Computed values

Crystal	Case	Theory	Remark	Result
V_O with 2 added F near the a-HfO2/a-In3GaZn2O8 interface	in the amorphous HfO2, 0.1 Å away from interface 1	HSE06	one site in one model	net spin moment (charge state 0) 0.00 μB
an O vacancy with added 2 H near the interface of amorphous HfO2 on amorphous InGaZnO4	2.4 Å into the amorphous InGaZnO4 from interface 1	HSE06	one site in one model	net spin moment (charge state +1) 1 μB; largest Hirshfeld spin of one atom, on In (charge state +1) 0.40 μB
an In vacancy with added H near the interface of amorphous Al2O3 on amorphous In3GaZn2O8	2.3 Å into the amorphous In3GaZn2O8 from interface 1	HSE06	one site in one model; the passivant doesn't stay bonded at the defect; its depth differs with its charge	net spin moment (charge state +3) 1 μB; length of the H atom's shortest bond, to O (charge state +3) 0.964 Å; intrinsic atomic orbital (IAO) charge of the H atom (charge state +3) 0.36 e; largest Hirshfeld spin of one atom, on O (charge state +3) 0.41 μB
free-standing graphene with a ten-atom hole (two fused rings) whose 8 rim atoms each carry one H	in a periodic sheet of 94 atoms	r2SCAN+rVV10	-	net spin moment 0.00 μB; radius of the widest straight channel through the sheet (to the nuclei) 2.15 Å; out-of-plane buckling 0.02 Å; largest displacement of an atom as the defect relaxes 0.33 Å
V_O close to the interface in SiO2/Si(001) model 3	2-coordinated site (all Si) in amorphous SiO2, 5.6 Å away from interface 1	HSE06	one site in one model	net spin moment (charge state 0) 0.00 μB; shortest distance across the vacancy, Si-Si (charge state 0) 2.53 Å
substitutional defect Co_S in an unsupported 2H-MoS2 sheet one monolayer thick	-	HSE06	such sites, shapes and spins missed their lab check	net spin moment (charge +1) 2 μB; distance from the Co atom to its nearest neighbour, Mo (charge +1) 2.63 Å; Bader charge of the Co atom (charge +1) 0.37 e; distance from the Co atom to its nearest neighbour, Mo (charge 0) 2.56 Å; Bader charge of the Co atom (charge 0) 0.36 e; net spin moment (charge -1) 4 μB
C vacancy near the interface of SiO2 on 4H-SiC(11-20)	on the 4H-SiC side, 6.8 Å from interface 2, site with 4 Si nearest neighbors	HSE06	one site in one model	net spin moment (charge state +1) 1 μB; shortest distance across the vacancy, Si-Si (charge state +1) 3.01 Å; largest Hirshfeld spin of one atom, on Si (charge state +1) 0.15 μB
V_O + S near the interface of a-HfO2 on a-InGa3Zn2O8	in the amorphous HfO2, 0.2 Å away from interface 1	HSE06	one site in one model	net spin moment (charge state +2) 0.00 μB; length of the S atom's shortest bond, to O (charge state +2) 1.66 Å; intrinsic atomic orbital (IAO) charge of the S atom (charge state +2) 0.08 e